{"formula": "La2YScO8", "sg": "#8", "xc": "LC-ωPBE+SOC", "calculated VBM–CBM gap [eV]": 10.83}
{"formula": "TiNbTa4C6", "sg": "C2/m", "xc": "HSE06 hybrid DFT", "calculated VBM–CBM gap [eV]": 0.00}